First-principles data

1. Al12P9Sb2As (space group Cm, no. 8): GFN1-xTB (tight binding) mixing energy relative to Al4P3As and Al4P3Sb in the R3m structure -5.427 meV atom⁻¹